Computed values

Crystal	Space group	Case	Theory	Result
MnNi<sub>3</sub>	-	film, in (111) orientation,, about 8 Å thick, with Pd for the outermost Ni	WC	electronic DOS in a window of about ±0.2 eV centered on the Fermi energy 1.045 states/eV per atom; spin polarization near E<sub>F</sub> -17.86 %; maximum local spin moment 3.682 μ_B
TaMo	Cmmm	(100) surface, 8.1 Å film	PBE	electronic DOS in a window of about ±0.2 eV centered on the Fermi energy 1.158 states/eV per atom